{"compound": "Zr4RuPd", "space_group": "P4/mmm", "system": "neutral Ru vacancy, 24-atom cell, from the pure elements", "method": "HSE06", "remark": "doubtful: it includes the strain energy of another functional's geometry", "formation energy E_f [eV]": 2.27}
{"compound": "Co4 In1 Se8", "space_group": "#216", "system": "neutral Se vacancy (4-fold site), supercell size: 26 atoms, reference: pure elements", "method": "r2SCAN", "formation energy E_f [eV]": 1.68}
{"compound": "As4 In6 N1 P1", "space_group": "#6", "system": "neutral As self-interstitial, supercell size: 24 atoms, reference: pure elements", "method": "r2SCAN", "formation energy E_f [eV]": 1.24}
{"compound": "Bi2InSe4I", "space_group": "C2/m", "system": "neutral In-on-Bi antisite, 24-atom cell, from the pure elements", "method": "r2SCAN-L", "remark": "doubtful: it includes the strain energy of another functional's geometry", "formation energy E_f [eV]": 0.22}
{"compound": "Mo2RuTe4", "space_group": "P1", "system": "neutral Te vacancy (site 3 of 8), 28-atom cell, from the pure elements", "method": "PBEsol", "formation energy E_f [eV]": 2.29}
{"compound": "IrGe2", "space_group": "C2/m", "system": "neutral Ge vacancy (site 3 of 3), 36-atom cell, Ge-rich", "method": "r2SCAN", "formation energy E_f [eV]": 1.82}
{"compound": "Bi1 Cs1 O2", "space_group": "#15", "system": "neutral Cu at an interstitial site, supercell size: 32 atoms, reference: pure elements", "method": "r2SCAN+D3(BJ)-ATM", "remark": "doubtful: it includes the strain energy of another functional's geometry", "formation energy E_f [eV]": 1.88}
{"compound": "L10 TaIr", "system": "neutral Ta antisite on the Ir site, 32-atom supercell, Ta-rich conditions", "method": "r2SCAN+SOC", "formation energy E_f [eV]": 0.30}
{"compound": "As4 Ti1 Zr3", "space_group": "#156", "system": "neutral Zr vacancy (site 2 of 3), supercell size: 32 atoms, reference: pure elements", "method": "PBEsol", "remark": "doubtful", "formation energy E_f [eV]": 3.21}
{"compound": "Cr3 Fe1 Mn2 O8", "space_group": "#166", "system": "neutral Cr vacancy, supercell size: 28 atoms, reference: pure elements", "method": "r2SCAN+rVV10", "formation energy E_f [eV]": 6.46}
{"compound": "Ga2AlPAs2", "space_group": "P3m1", "system": "neutral Al vacancy (next to 1 As and 3 P), 48-atom cell, from the pure elements", "method": "r2SCAN", "formation energy E_f [eV]": 4.82}
{"compound": "Bi2 Cs1 K2 Rb3", "space_group": "#156", "system": "neutral Cs antisite on the K site (next to 3 Bi, 3 Cs and 3 Rb), supercell size: 32 atoms, reference: pure elements", "method": "PET-OMat-S (machine-learned potential)", "formation energy E_f [eV]": 0.17}
{"compound": "Au1 Cu5 Sn4", "space_group": "#1", "system": "neutral Cu self-interstitial, supercell size: 30 atoms, reference: pure elements", "method": "HSE06", "remark": "doubtful: it includes the strain energy of another functional's geometry", "formation energy E_f [eV]": 0.09}
{"compound": "Br2 N3 S2 V1", "space_group": "#2", "system": "neutral S vacancy (site 1 of 2), supercell size: 32 atoms, reference: pure elements", "method": "rVV10", "formation energy E_f [eV]": -0.23}
{"compound": "Rh4 Sb1 Sn3 Sr2", "space_group": "#115", "system": "neutral Rh vacancy (site 1 of 3), supercell size: 30 atoms, reference: pure elements", "method": "r2SCAN", "formation energy E_f [eV]": 1.00}
{"compound": "Na1 P1 Zn1", "space_group": "#194", "system": "neutral Na vacancy, supercell size: 24 atoms, reference: pure elements", "method": "r2SCAN+rVV10+SOC", "remark": "doubtful: it includes the strain energy of another functional's geometry", "formation energy E_f [eV]": 2.18}
{"compound": "Cr1 N5 Ti2 Zr2", "space_group": "#139", "system": "neutral Zr vacancy, supercell size: 50 atoms, reference: pure elements", "method": "PBEsol", "formation energy E_f [eV]": 4.11}
{"compound": "Ba1 Ca1 Ga2 Si2", "space_group": "#194", "system": "neutral Ga antisite on the Si site, supercell size: 36 atoms, reference: pure elements", "method": "r2SCAN", "formation energy E_f [eV]": -0.20}
{"compound": "Fe5 Ga3", "space_group": "#65", "system": "neutral Fe antisite on the Ga site (next to 10 Fe and 2 Ga), 32-atom supercell, Fe-rich conditions", "method": "r2SCAN+rVV10", "remark": "doubtful: it includes the strain energy of another functional's geometry", "formation energy E_f [eV]": 0.36}
{"compound": "As2 Ga4 In3 P5", "space_group": "#8", "system": "neutral F at an interstitial site, supercell size: 42 atoms, reference: pure elements", "method": "PBEsol", "remark": "doubtful: it relaxed to a cell whose proportions differ from the given one's by over 8%", "formation energy E_f [eV]": -1.55}
{"compound": "Zr4TiZn", "space_group": "Cmmm", "system": "neutral Ti-on-Zn antisite, 36-atom cell, from the pure elements", "method": "SevenNet-l3i5 (machine-learned potential)", "formation energy E_f [eV]": 0.48}
{"compound": "Ge2 P1 V6", "space_group": "#157", "system": "neutral vanadium antisite on the Ge site, supercell size: 27 atoms, reference: pure elements", "method": "HSE06", "remark": "doubtful: it includes the strain energy of another functional's geometry", "formation energy E_f [eV]": 0.66}
{"compound": "Fe1 Mn1 Si2", "space_group": "#123", "system": "neutral Fe vacancy, supercell size: 32 atoms, reference: pure elements", "method": "PET-OMat-S (machine-learned potential)", "formation energy E_f [eV]": 1.75}
{"compound": "Li2SrAsH", "space_group": "Cmcm", "system": "neutral Li interstitial, 40-atom cell, from the pure elements", "method": "r2SCAN", "formation energy E_f [eV]": 1.97}
{"compound": "Na2Ti6O13", "space_group": "C2/m", "system": "neutral O vacancy (site 2 of 7), 42-atom cell, from the pure elements", "method": "PBEsol", "remark": "doubtful", "formation energy E_f [eV]": 5.60}
{"compound": "Ir2AuZn3", "space_group": "Cmmm", "system": "neutral Ir vacancy, 24-atom cell, from the pure elements", "method": "PBEsol", "formation energy E_f [eV]": 0.58}
{"compound": "Ga1 O8 Pt3", "space_group": "#166", "system": "neutral Ga antisite on the Pt site, supercell size: 24 atoms, reference: pure elements", "method": "HSE06+D3(BJ)", "remark": "doubtful: it includes the strain energy of another functional's geometry", "formation energy E_f [eV]": -2.10}
{"compound": "Bi2 O6 Sr1", "space_group": "#162", "system": "neutral H at an interstitial site, supercell size: 27 atoms, reference: pure elements", "method": "WC", "remark": "doubtful: it includes the strain energy of another functional's geometry", "formation energy E_f [eV]": -1.26}
{"compound": "Ca2 Ir1 La1 Sr1", "space_group": "#123", "system": "neutral Ca antisite on the Sr site, supercell size: 30 atoms, reference: pure elements", "method": "MS0", "remark": "doubtful: it includes the strain energy of another functional's geometry", "formation energy E_f [eV]": -0.01}
{"compound": "Co1 Ni2 Si4 Ti2", "space_group": "#164", "system": "neutral Ni vacancy, supercell size: 36 atoms, reference: pure elements", "method": "r2SCAN", "formation energy E_f [eV]": 2.16}
{"compound": "As4 B5 Ga3 N4", "space_group": "#8", "system": "neutral As antisite on the Ga site (next to 2 N), supercell size: 32 atoms, reference: pure elements", "method": "HSE06", "remark": "doubtful: it includes the strain energy of another functional's geometry", "formation energy E_f [eV]": 1.54}
{"compound": "Au1 C1 Nb2", "space_group": "#166", "system": "neutral Au vacancy, supercell size: 28 atoms, reference: pure elements", "method": "PBEsol", "formation energy E_f [eV]": 2.22}